Computed values

We ran r²SCAN on Ba4CuO4 (Cmcm) and found that its volume is 20 Å³ per atom.

We ran r²SCAN+rVV10 on Ge2S5 (C2) (NSP calculation) and found that its volume is 23 Å³ per atom.

We ran r²SCAN on Ba2Sb2Te5 (P2_1) and found that its volume is 38 Å³ per atom.

We ran r²SCAN on Mn3Zn2Ge5 (Aem2) and found that its volume is 16 Å³ per atom.

We ran r²SCAN on LiMnRh4Al6 (P-3m1) and found that its volume is 13 Å³ per atom.

When Cu2HfO5 (P21/m) is calculated with r²SCAN, the volume is 11 Å³ per atom.

When Ca9Sn3O2 (P-3m1) is calculated with r²SCAN, the volume is 25 Å³ per atom.

We ran r²SCAN+U on Mn6GeO8 (I-4) and found that its volume is 12 Å³ per atom.

When SrRhAl (P-62m) is calculated with r²SCAN, the volume is 21 Å³ per atom.

We ran r²SCAN on Al2WN4 (P6_3/mmc) and found that its volume is 10 Å³ per atom.

When Ba4CuN3 (P2_1/c) is calculated with r²SCAN, the volume is 25 Å³ per atom.

We ran r²SCAN on RaAg2Au4 (Pnma) and found that its volume is 22 Å³ per atom.

When Mo2SiO5 (I4_1/amd) is calculated with HSE, the volume is 12 Å³ per atom.

We ran r²SCAN+rVV10 on Cs10Nb2Pb5Sn4S8 (Cm) and found that its volume is 43 Å³ per atom.

When In2SiO5 (Pnnm) is calculated with r²SCAN, the volume is 14 Å³ per atom.

We ran r²SCAN on Sr3Nb2CS4 (P2/c) and found that its volume is 23 Å³ per atom.